DFT results

monoclinic ordered SiS0.5Se1.5 in C2/m, #12 (50% unlike-species pairs, C2/m ordering) was studied in rVV10, where its volume equals 27.3 Å³ per atom.

Within HSE06, full-Heusler DyPd2Pb is found to have a calculated band gap of 0.00 eV.

Within r2SCAN, chalcopyrite CuTlTe2 (strained +1.12% in shear between [100] and [001]) is found to have a density of states within about 0.2 eV of the Fermi level of 0.083 states/eV per atom, an energy relative to the unstrained cell of 0.319 meV/atom and a shear stress of 0.281 GPa.

Within bond-order (force field), hexagonal zinc telluride (ZnTe) in P6_422, #181 (-2% equibiaxial strain in (10-10)) is found to have an energy relative to the unstrained cell of 6.674 meV/atom and a mean in-plane stress, positive in tension of -2.214 GPa.

rhombohedral ordered Cd0.2Zn0.8Se0.8Te0.2 in R3m, #160 (-1% equibiaxial strain in (0001)) was studied in BEEF-vdW, where its energy relative to the unstrained cell equals 1.801 meV/atom and its mean in-plane stress, positive in tension equals -0.940 GPa.

trigonal Pt3Ir2Co5 in P3m1, #156 (+0.75% equibiaxial strain in (0001)) was studied in r2SCAN, where its density of states within about 0.2 eV of the Fermi level equals 0.946 states/eV per atom, its spin polarisation near the Fermi level equals -35.71 %, its largest spin moment on one atom equals 2.062 μB and its mean in-plane stress, positive in tension equals 3.270 GPa.

Within PET-OMat-S (machine-learned potential), monoclinic Rb2SnPbAsBi in Pm, #6 is found to have an energy relative to the P3m1 order with 0% unlike pairs of 0.200 meV/atom.

orthorhombic SrLi2Pt in Cmcm, #63 was studied in PET-OMat-S (machine-learned potential) (remark: without LO-TO splitting), where its top optical phonon equals 386 cm⁻¹.

rhombohedral YScIn2N4 in R3m, #160 (+2% equibiaxial strain in (0001)) was studied in PBEsol, where its volume equals 13.0 Å³ per atom.

tetragonal HfFe2Al in P4/mmm, #123 (33% unlike-species pairs, P4/mmm ordering) was studied in r2SCAN (remark: doubtful), where its spin polarisation near the Fermi level equals -43.02 %.

Within MS-B86bl, orthorhombic AgIn3 in Pmmn, #59 (remark: doubtful: it includes the strain energy of another functional's geometry) is found to have an energy of formation of 0.01 eV per atom.

Within r2SCAN, monoclinic Si7C in Pm, #6 (+2% equibiaxial strain in (100)) is found to have a volume of 17.9 Å³ per atom.

tetragonal MgAl2Se2S2 in P-4, #81 was studied in PBEsol, where its volume equals 23.3 Å³ per atom.

rhombohedral AgIn4I5 in R-3m, #166 was studied in PBEsol, where its lowest optical phonon at the zone centre (negative if imaginary) equals 25.29 cm⁻¹.

tetragonal V2Pd3 in I4/mmm, #139 (under uniaxial strain of +3% in the [110] direction, other dimensions fixed) was studied in BLYP, where its calculated band gap equals 0.00 eV.

Within BEEF-vdW, monoclinic SbS in C2/c, #15 (pressure: 3 GPa) is found to have a volume of 26.0 Å³ per atom.

Within PBEsol, trigonal NaLi2AcP2 in P-3m1, #164 is found to have a shear modulus (Hill average) of 42.30 GPa, a Young's modulus (Hill average) of 100.2 GPa, an elastic constant C11 of 113.5 GPa, an elastic constant C12 of 25.57 GPa and an elastic constant C13 of 26.09 GPa.

Ni5Sn in Cmmm (+3% biaxial strain in the (001) plane, other dimensions held) was studied in PBEsol, where its calculated band gap equals 0.00 eV.

Within r2SCAN, rhombohedral SrLa2SnO6 in R3, #146 (67% unlike-species pairs, R3 ordering) (remark: doubtful: a label or description may not fit the structure that was computed) is found to have a volume of 15.6 Å³ per atom.

trigonal B3P2As in P3m1, #156 was studied in HSE06, where its calculated band gap equals 1.79 eV.

tetragonal thiourea (CH4N2S) in P-42_1m, #113 was studied in rVV10, where its mean electron mass equals 1.74 electron masses.

orthorhombic BaCdH4F8 in F222, #22 was studied in HSE06, where its density equals 3.810 g/cm³, its mean distance to the nearest neighbour equals 1.331 Å, its lattice constant a equals 5.597 Å, its lattice constant b equals 10.73 Å, its lattice constant c equals 11.78 Å and its mean distance from the Ba site to its 8 nearest neighbours equals 2.673 Å.

orthorhombic SnClI in Pnma, #62 was studied in LDA, where its mean electron mass equals 0.44 electron masses.

rhombohedral V2WCr2 in R-3m, #166 was studied in PBEsol, where its energy of formation equals -0.04 eV per atom.